First-principles data

[r2SCAN] lithium cobalt chromium oxide Li₄Co₃Cr₂O₁₀ [R3̄m]: magnetization M = 0.26 μB per atom
[r2SCAN+D4] CPNBr2 [P21]: magnetization M = 0.00 μB per atom
[PBE0] gadolinium scandium tungsten oxide GdScWO₆ [Pna2₁]: magnetization M = 0.00 μB per atom
[r2SCAN] KAuTe [Cmcm]: magnetization M = 0.00 μB per atom
[r2SCAN] magnesium ruthenium germanide MgRuGe [P4/nmm]: magnetization M = 0.00 μB per atom
[r2SCAN] intermetallic Nb₂Ni₃ZnSn₃ [I4̄m2]: magnetization M = 0.00 μB per atom
[r2SCAN] GdTi3Bi4 [Fmmm]: magnetization M = 0.90 μB per atom
[r2SCAN+rVV10] Rb₂Eu₂Po₂O [I4/mmm] (remark: the magnetic order is undecided): magnetization M = 2.00 μB per atom
[r2SCAN+rVV10] Zr₂CCl₂ [P3̄m1]: magnetization M = 0.00 μB per atom
[r2SCAN] intermetallic Au₂CdAl₂ [P4̄m2]: magnetization M = 0.00 μB per atom
[r2SCAN] Cu₂O(SeO₄) [P1̄]: magnetization M = 0.12 μB per atom
[r2SCAN+U] lithium iron oxide Li₃FeO₄ [C2/c]: magnetization M = 0.00 μB per atom